Calculated properties

| Formula | Space group | Theory | B_0 [GPa] |
|---|---|---|---|
| AgAlP2S6 | C2 | r2SCAN+rVV10 | 36 |
| Ba8Pd3Ag | R-3m | r2SCAN+rVV10 | 13 |